First-principles data

Calculations on the In2GaAs2Sb (010) surface in Cm (t_film = 8.6 Å) with GGA-PBEsol yield a VBM depth below vacuum of 4.77 eV.
With PBE+D3(BJ), we obtain for the Al3P2As (11-20) surface in P3m1 (t_film = 7.8 Å) a VBM depth below vacuum of 5.58 eV.
With PBE+D3(BJ), we obtain for a sheet of Bi2InSbTe3Se3 a VBM depth below vacuum of 5.44 eV.
Calculations on the InGaAl2N4 (11-20) surface in P3m1 (t_film = 6.5 Å) with AM05 yield a VBM depth below vacuum of 5.41 eV.
Calculations on the magnesium silicon nitride (11-20) surface in R3m (t_film = 7.7 Å) with GGA-PBE yield a VBM depth below vacuum of 4.82 eV.
With r²SCAN, we obtain for the InGa2Al2Sb5 (11-20) surface in R3m (t_film = 8.8 Å) a VBM depth below vacuum of 4.91 eV.
Calculations on a (11-20) film of germanium monotelluride (~13 Å thick) with rev-vdW-DF2 yield a VBM depth below vacuum of 4.96 eV.
Calculations on the (11-20) surface of Pb3CdS4 in R-3m (4.1 Å film) with GGA-PBEsol yield a VBM depth below vacuum of 5.01 eV.